DFT results

We ran r2SCAN on V3W6Cr2 (space group #12) and found that its avg. Bader vol. (V) is 10.7 Å^3, its avg. Bader vol. (W) is 17.3 Å^3 and its avg. Bader vol. (Cr) is 12.7 Å^3.
When K3PaTe8 (space group #121) is calculated with r2SCAN+rVV10, the avg. Bader vol. (K) is 23.9 Å^3, the avg. Bader vol. (Pa) is 21.4 Å^3 and the avg. Bader vol. (Te) is 47.1 Å^3.
When CdGa2SnAs4 (space group I-42m) is calculated with r2SCAN+rVV10, the avg. Bader vol. (Cd) is 22.5 Å^3, the avg. Bader vol. (Ga) is 17.2 Å^3, the avg. Bader vol. (Sn) is 24.5 Å^3 and the avg. Bader vol. (As) is 29.9 Å^3.
We ran r2SCAN on Sr3Al2Ge3 (space group #63) and found that its avg. Bader vol. (Sr) is 21.2 Å^3, its avg. Bader vol. (Al) is 13.4 Å^3 and its avg. Bader vol. (Ge) is 38.7 Å^3.
We ran r2SCAN on K5TcO6 (space group #12) and found that its avg. Bader vol. (K) is 19.1 Å^3, its avg. Bader vol. (Tc) is 8.6 Å^3 and its avg. Bader vol. (O) is 15.4 Å^3.
We ran r2SCAN on NbSbO4 (space group #8) and found that its avg. Bader vol. (Nb) is 9.7 Å^3, its avg. Bader vol. (Sb) is 20.8 Å^3 and its avg. Bader vol. (O) is 15.2 Å^3.
We ran r2SCAN on Sc3Mg5 (space group #229) and found that its avg. Bader vol. (Sc) is 19.1 Å^3 and its avg. Bader vol. (Mg) is 25.5 Å^3.
When La5AuGe3 (space group #189) is calculated with r2SCAN, the avg. Bader vol. (La) is 24.8 Å^3, the avg. Bader vol. (Au) is 27.9 Å^3 and the avg. Bader vol. (Ge) is 34.7 Å^3.
We ran r2SCAN on Sc2AuGa3 (space group #25) and found that its avg. Bader vol. (Sc) is 11.7 Å^3, its avg. Bader vol. (Au) is 25.0 Å^3 and its avg. Bader vol. (Ga) is 19.7 Å^3.
When LaCoGa2 (space group #63) is calculated with r2SCAN, the avg. Bader vol. (La) is 22.2 Å^3, the avg. Bader vol. (Co) is 15.5 Å^3 and the avg. Bader vol. (Ga) is 18.5 Å^3.
When Np(PO4)F2 (space group #59) is calculated with r2SCAN+rVV10, the avg. Bader vol. (Np) is 15.4 Å^3, the avg. Bader vol. (P) is 2.8 Å^3, the avg. Bader vol. (O) is 16.9 Å^3 and the avg. Bader vol. (F) is 17.4 Å^3.
We ran r2SCAN on Mg4AgGa2 (space group #65) and found that its avg. Bader vol. (Mg) is 7.8 Å^3, its avg. Bader vol. (Ag) is 35.6 Å^3 and its avg. Bader vol. (Ga) is 36.6 Å^3.